formula  system  theory  remark  result
the gas-phase ligand exchange WH3(O)F + BH3 → WH4(O) + BH2F  -  CCSD(T)//ωB97X-D3(BJ)  not checked against measurements  Δ_rH(298 K) 49.3 kJ mol⁻¹
oxidative addition reaction RhCl(CO) + HF → RhHClF(CO) in the gas phase  -  PBE0-D3(BJ)//ωB97X-D3(BJ)  the same calculation in ωB97M-V missed its lab check on transition metals' reaction enthalpies  Δ_rH(298 K) -9.1 kJ mol⁻¹
the gas-phase protolysis TiCl2F2 + HF → TiClF3 + HCl  -  ωB97M-V//ωB97X-D3(BJ)  this method missed its lab check on transition metals' reaction enthalpies  Δ_rH(298 K) -30.7 kJ mol⁻¹; reaction Gibbs energy Δ_rG at 100 °C and 1 bar -30.1 kJ mol⁻¹; reaction Gibbs energy Δ_rG at 200 °C and 1 bar -30.0 kJ mol⁻¹; reaction Gibbs energy Δ_rG at 300 °C and 1 bar -29.9 kJ mol⁻¹; reaction Gibbs energy Δ_rG at 400 °C and 1 bar -29.8 kJ mol⁻¹
gas-phase proton-transfer reaction B(CH3)3 + CH3SH → B(CH3)2(SCH3) + CH4  -  PBE0-D3(BJ)//ωB97X-D3(BJ)  -  Δ_rH(298 K) -92.0 kJ mol⁻¹
the gas-phase ligand exchange ScBr3 + TiCl4 → ScBr2Cl + TiBrCl3  -  PW6B95-D3(BJ)//ωB97X-D3(BJ)  not checked against measurements  Δ_rH(298 K) -0.2 kJ mol⁻¹
gas-phase oxidative addition RhCp + H2S → RhHCp(SH)  -  CCSD(T)//ωB97X-D3(BJ)  the same calculation in ωB97M-V missed its lab check on transition metals' reaction enthalpies  Δ_rH(298 K) -221.6 kJ mol⁻¹
gas-phase proton-transfer reaction Hf(OH)I3 + H2O → Hf(OH)2I2 + HI  -  r2SCAN-D4//ωB97X-D3(BJ)  the same calculation in ωB97M-V missed its lab check on transition metals' reaction enthalpies  Δ_rH(298 K) 1.6 kJ mol⁻¹
oxidative addition reaction Pt(CH3)2(CO)2 + CH4 → PtH(CH3)3(CO)2 in the gas phase  -  ωB97M-V//ωB97X-D3(BJ)  this method missed its lab check on transition metals' reaction enthalpies; the path may end in a higher isomer of the product  Δ_rH(298 K) 141.9 kJ mol⁻¹; reaction Gibbs energy Δ_rG at 100 °C and 1 bar 195.3 kJ mol⁻¹; reaction Gibbs energy Δ_rG at 200 °C and 1 bar 209.8 kJ mol⁻¹; reaction Gibbs energy Δ_rG at 300 °C and 1 bar 224.1 kJ mol⁻¹; reaction Gibbs energy Δ_rG at 400 °C and 1 bar 238.2 kJ mol⁻¹
Rh(Me-amd)(CO) + HF → RhH(Me-amd)F(CO) (oxidative addition, gas phase)  Me-amd: N,N'-dimethylacetamidinate  PBE0-D3(BJ)//ωB97X-D3(BJ)  the same calculation in ωB97M-V missed its lab check on transition metals' reaction enthalpies  Δ_rH(298 K) -57.4 kJ mol⁻¹
the gas-phase protolysis MoCl4 + CH3CH2OH → Mo(CH3CH2O)Cl3 + HCl  -  PBE0-D3(BJ)//ωB97X-D3(BJ)  the same calculation in ωB97M-V missed its lab check on transition metals' reaction enthalpies  Δ_rH(298 K) 11.3 kJ mol⁻¹
gas-phase oxidative addition Cu(acac) + N2H4 → Cu(acac)(NH2)2  acac: acetylacetonate  r2SCAN-D4//ωB97X-D3(BJ)  the same calculation in ωB97M-V missed its lab check on transition metals' reaction enthalpies  Δ_rH(298 K) -133.8 kJ mol⁻¹
gas-phase silylation reaction NbI5 + SiH2Cl2 → Nb(SiHCl2)I4 + HI  -  PBE0-D3(BJ)//ωB97X-D3(BJ)  not checked against measurements; an atom bridges the metal and another atom in the product  Δ_rH(298 K) 69.9 kJ mol⁻¹